First-principles data

Q: What does HSE06 on r2SCAN geometries give for an In atom (bonded to 5 O; 3.76 Å from the defect) at an O vacancy holding one H (charge -1; as H on metal; the missing O was bonded to 1 Ga and 2 Zn; nearest metals Zn at 1.6 Å, Zn at 1.7 Å, Zn at 2.1 Å, Zn at 2.2 Å and Zn at 3.3 Å) in amorphous In-Ga-Zn oxide (In:Ga:Zn = 1:1:4) (remark: such values missed their lab check, which had only other elements; a learned potential made the glass; it may ionize in a larger cell; metals trap two of the electrons, and in HSE06 such forms are almost never as stable as charge +1; includes a lasting rearrangement of the glass; the sign means little, as η is near 1)?
A: The indium-115 quadrupolar coupling C_Q is -123 MHz.

Task: estimate the HSE06 on r2SCAN+rVV10 geometries result for O-deficient, Sc-doped monoclinic ZrO2 (P21/c), 6.25% of cation sites holding Sc and 1.56% of O sites empty for charge neutrality (in-plane cell vectors of the polar phase's (111) plane scaled by 0% biaxial strain, own orientation of lowest energy, one special quasi-random Zr30Sc2O63 cell) (remark: not checked against measurements; the monoclinic phase is strongly distorted).
Answer: highest occupied level relative to that of the polar Pca2_1 film, aligned at the anions -0.17 eV and CBO with respect to the polar Pca21 film, aligned at the anions 0.13 eV

Task: estimate the optB88-vdW//rev-vdW-DF2 result for decomposition of surface-bound CN to atomic C and N on the silicon-terminated (10-12) facet of NbSi2 (remark: the same calculation in rev-vdW-DF2 missed its lab check; the surface itself rearranges; a much lower path may exist).
Answer: intrinsic activation energy of the surface step, from the adsorbed reactant 1.38 eV

Q: What does r2SCAN with semicore states give for an O atom (bonded to 3 Ga at 1.87 to 2.07 Å) in amorphous Ga2O3 (defect-free, quenched sample 4) (remark: such values missed their lab check; a learned potential made the glass)?
A: The nuclear quadrupole coupling constant C_Q of ¹⁷O is 5.86 MHz.

Task: estimate the harmonic transition-state theory on optB88-vdW//rev-vdW-DF2 result for CH3C(O)CHC(CH2)O* → CH3CCHC(CH2)O* + O* on Mo(321) (remark: the same calculation in rev-vdW-DF2 missed its lab check on barriers).
Answer: log10 of the forward rate coefficient in s⁻¹ at 200 °C 6.2, log10 of the forward rate coefficient in s⁻¹ at 300 °C 7.4, log10 of the forward rate coefficient in s⁻¹ at 400 °C 8.2 and log10 of the reverse reaction rate per site in s⁻¹ at unit coverages and 300 °C -4.0

Task: estimate the r²SCAN result for the (B_Ge–F_i) defect complex in diamond-cubic germanium [Fd-3m] (defect charge 0, lattice constants taken from experiment).
Answer: average Bader charge of 3 Ge atoms 2.4 Å from the defect center 0.10 e, q_Bader(Ge) for one atom 2.7 Å from the defect center 0.36 e, q_Bader(Ge) for one atom 3.8 Å from the defect center -0.02 e, average Bader charge of 6 Ge atoms 3.9 Å from the defect center -0.01 e, average Bader charge of 3 Ge atoms 4.3 Å from the defect center -0.01 e and q_Bader(Ge) for one atom 5.0 Å from the defect center 0.00 e

Task: estimate the r2SCAN with a full core hole result for an O atom (of a hydroxyl; neighbours In at 2.14 Å (which has 5 O), In at 2.20 Å (6 O), Zn at 2.47 Å (5 O); H at 0.994 Å; 0.99 Å from the defect) at interstitial H (charge +1; as a hydroxyl; nearest metals In at 2.5 Å, In at 2.7 Å, In at 2.7 Å, Zn at 2.8 Å and Zn at 3.0 Å) in non-crystalline In–Ga–Zn oxide with [In]:[Ga]:[Zn] = 5:1:6 (remark: such values missed their lab check; a learned potential made the glass).
Answer: O K-edge onset energy relative to that of the same atom in the defect-free cell 1.64 eV and defect-induced shift of the same atom's O K-edge absorption centroid 1.37 eV

Q: What does transition-state theory on optB88-vdW//r2SCAN+rVV10 (no better than guessing on published processes) give for the initial uptake of MoO2Cl2 with no inhibitor on Ru(0001), with a quarter layer of O in hcp hollows (2×2) versus amorphous HfO2 with 6.7 OH per nm² (P_prec = 10 Pa) (remark: r2SCAN+rVV10 missed its lab check on sticking probabilities; first steps on ideal surfaces, not a film's selectivity; one patch of a glass that a learned potential made; the limits are for a further step that takes 1 s or no time; this approach missed its lab check on selectivity; uptake on O-covered Ru may be too high)?
A: The lower limit of log10 of the uptake rate on O-covered Ru over that on HfO2 (550 °C) is -1.9 and the upper limit of log10 of the uptake rate on O-covered Ru over that on HfO2 (550 °C) is 0.1.

Q: What does ωB97M-V//r2SCAN+rVV10 give for NEt3 adsorbed on hydroxylated anatase TiO2(001), with 4.7 terminal OH per nm² (coverage 0.78 per nm², reacted: C6H16N (with H from the surface, unbound)) (remark: not checked against measurements; the real surface's reconstruction is left out; other products may be lower)?
A: The reactive adsorption energy from the gas (negative if exothermic) is -1.35 eV.

Q: What does HSE06 + transition-state theory with r2SCAN prefactors give for interstitial hydrogen in low-density amorphous InGaZnO4 (5.53 g/cm³) (168-atom supercell, sample 5) (remark: a learned potential made the glass; the activation energy is too high, to judge by measurements)?
A: The effective activation energy of defect diffusion, charge state +1, 100 to 400 °C is 1.45 eV and the log10 of the Arrhenius prefactor of the diffusivity in cm²/s for charge +1 between 100 and 400 °C is -1.7.

Task: estimate the LDA on r2SCAN+rVV10 geometries result for a slab model of the orthorhombic Pca21 HfO2 (010) surface (free-standing, 8 cation layers) (polar axis ∥ c, uncapped, with in-plane lattice relaxation, areas quoted as cut) (remark: not checked against measurements).
Answer: surface formation energy (mean of both faces) 2.1 J/m2, relative energy ΔE referenced to monoclinic P21/c bulk 486.2 meV per cation, polymorph energy of the bulk from which the slab was cut, measured from the monoclinic (P21/c) bulk 48.6 meV per cation and absolute vacuum-level difference between the two surfaces 0.00 eV

Q: What does PBE0-D3(BJ) give for the gas-phase reaction Pd(dmae)2 → Pd(dmae) + dmae (dmae: 2-dimethylaminoethoxo) (remark: not checked against measurements)?
A: The bond dissociation energy at 298 K (as an enthalpy) is 375.3 kJ/mol and the reaction entropy ΔSr (298 K, 1 bar) is 249 J/(mol K).

Q: What does r2SCAN ΔSCF on HSE06 geometries give for a Si atom (bonded to 3 O at 1.62 to 1.64 Å and 1 Si at 2.41 Å; 1.2 Å from the defect's centre; 4.0 Å into the amorphous SiO2 from the interface) at an O vacancy (charge 0; 3.4 Å into the amorphous SiO2 from the interface) in a stack of SiO2/Si(110) (remark: atoms' shifts narrowly missed their lab check; one small model of the interface; the frozen core made Si's shifts 12% too large in test molecules; includes this model's interface dipole)?
A: The Si 2p binding energy shift with respect to the average in the interior of defect-free silicon is 3.37 eV.

Task: estimate the LAK on r2SCAN geometries result for an In atom (bonded to 6 O; 2.62 Å from the defect) at interstitial H (charge -1; as H on metal; nearest metals In at 1.8 Å, In at 2.6 Å, In at 2.7 Å, In at 3.0 Å and In at 3.1 Å) in amorphous In-Zn oxide (In:Zn = 5:1) (remark: such values missed their lab check, which had only other elements; a learned potential made the glass; usually not the lowest form at this charge).
Answer: indium-115 quadrupolar coupling C_Q -313 MHz

Q: What does HSE give for the Ge_Zr defect in PZT 50/50 (Pb2ZrTiO6) [R3m] (remark: this charge state isn't settled)?
A: The Ge–O nearest-neighbour bond length for charge -2 is 1.90 Å and the germanium displacement from the lattice site in the -2 charge state is 0.33 Å.

Task: estimate the r2SCAN+rVV10//rev-vdW-DF2 result for CHCHCHC adsorbed on Si-terminated C49-TiSi2(021) (axes a < c < b) (remark: the same calculation in rev-vdW-DF2 missed its lab check).
Answer: formation energy relative to CH4(g) and H2(g) 4.93 eV

Task: estimate the one-shot HSE06 on r2SCAN+rVV10 orbitals and geometries result for a slab model of the orthorhombic Pca21 Hf0.5Zr0.5O2 (010) surface (free-standing, 12 cation layers) ([001] polar axis, Hf and Zr on alternating atomic planes, pristine surfaces) (remark: not checked against measurements; the k-mesh can miss a band edge).
Answer: electron affinity from the bulk CBM, averaged over both surfaces 2.58 eV

Task: estimate the r2SCAN-D4/SMD//B3LYP-D4 with no outer waters result for the aqueous conversion of [Sc(OH)3(H2O)3] (distorted octahedral, singlet) to [Sc(OH)3(H2O)2] (trigonal bipyramidal, singlet) (balanced by liquid water) (remark: not checked against measurements).
Answer: change in standard Gibbs free energy at 25 °C 12.9 kJ/mol

Q: What does r²SCAN give for wurtzite GaN alloyed with Li and Si at 8.33% and 16.7% of the cation sites, respectively (zero stress, single Ga36Si8Li4N48 SQS, monodomain state) (remark: not checked against measurements)?
A: The piezoelectric tensor element e33 is 0.73 C m⁻², the piezoelectric tensor element e31 is -0.34 C m⁻², the piezoelectric tensor element e15 is -0.25 C m⁻² and the effective thin-film piezoelectric coefficient e31,f is -0.51 C m⁻².

Q: What does PBE0-D3(BJ)//ωB97X-D3(BJ) give for gas-phase dissociative attachment (e + H2NCH2CH2NH2 → NH2 + NH2CH2CH2⁻) (parent molecule: ethylenediamine) (remark: not checked against measurements)?
A: The thermodynamic energy threshold E_thr at 0 K is 3.43 eV.

Q: What does HSE give for a near-interface Si vacancy in SiO2/Si0.75Ge0.25(001) with the Si0.75Ge0.25 strained to match Si (2.0 Å deep in Si0.75Ge0.25, measured from interface 2, 4-fold coordinated by Si) (remark: one site in one model; the defect moves or rebonds away from this site)?
A: The M_tot (spin) for charge state -2 is 0.00 μ_B and the minimum Si–Si distance across the vacancy (q = -2) is 2.39 Å.

Q: What does HSE06 on r2SCAN+rVV10 geometries give for zinc-blende AlN doped with 12.5% Be on the cation sublattice and compensated by 4.17% vacancies on the N sublattice (σ = 0, single SQS configuration, Al42Be6N46) (remark: not checked against measurements)?
A: The total energy difference with respect to the wurtzite phase is 90.7 meV per formula unit.

Q: What does detailed balance with unit sticking on rev-vdW-DF2 give for MoOI4 surface species on an MoSi2(112) slab (tetragonal, Si-terminated) (remark: this method missed its lab check on binding energies; the surface itself rearranges; some starts fell apart, so it may be short-lived)?
A: The log10 k_des(200 °C) in s⁻¹ is -24.5, the log10 k_des(300 °C) in s⁻¹ is -17.0 and the log10 k_des(400 °C) in s⁻¹ is -11.8.

Q: What does CCSD(T)//ωB97X-D3(BJ) give for gaseous YH2(OH) (name: dihydrido(hydroxo)yttrium) (remark: not checked against measurements)?
A: The vertical ionization energy is 9.15 eV, the adiabatic ionization potential with rearrangement of the cation is 7.10 eV, the vertical first electron affinity is 0.35 eV, the AEA is 0.70 eV and the vertical photodetachment energy of the anion is 0.86 eV.